Calculations on Mg on Al's site in YAB (YAl3(BO3)4) [R32] with r2SCAN with HSE06 band edges (remark: further charges may be stable) yield a zero phonon line (electron capture at charge 0) of 5.62 eV, a relaxation energy (electron capture at charge 0) of 1.40 eV, a mean phonon energy (electron capture at charge 0) of 101 meV, a lower bound on the Huang Rhys factor (electron capture at charge 0) of 13.9, a classical barrier to nonradiative capture (electron capture at charge 0) of 3.20 eV and an emission peak if radiative (electron capture at charge 0) of 4.23 eV.
With r2SCAN with HSE06 band edges, we obtain for a Cu_Sr center in Sr₄Cu₂O₇ [P2₁/c, No. 14] (site 4e at 0.29 0.22 0.21) (remark: further charges may be stable) a unpaired electrons (charge +1) of 0.00 and a unpaired electrons (charge 0) of 1.
With DFT (r2SCAN), we obtain for the (Ca_Hf–W_Hf) defect complex in baddeleyite-type hafnium(IV) oxide a lowest energy found relative to the nearest pair (charge 0, 4.54 Å apart) of 0.56 eV.
With hybrid DFT (HSE06), we obtain for an Ag_Zn center in AgZn₂GaO₄ [I-42m, No. 121] (remark: further charges may be stable) a transition level above valence band (0/-1) of 0.93 eV and a transition level below conduction band (0/-1) of 0.72 eV.